Q: What does PBE+U give for zircon-type YbVO4 (remark: the same as without the splitting, since it is a metal in PBE+U)?
A: The highest zone-centre mode frequency (LO/TO splitting included) is 866 cm-1.

Task: estimate the PBEsol+U, on the crystal relaxed again in that, with a U of 6.2 eV on Ni result for NiO (Fm-3m).
Answer: highest zone-centre mode frequency (LO/TO splitting included) 569 cm-1 and zone-centre longitudinal optic mode frequency 569 cm-1
In experiments on it, the zone-centre LO phonon is 580 cm⁻¹ (298 K, green NiO, infrared).